Simulation summary

We ran DFT (r2SCAN) on Sc4TiCd5 (P4/mmm) and found that its magnetic moment is 0.16 Bohr magnetons per atom.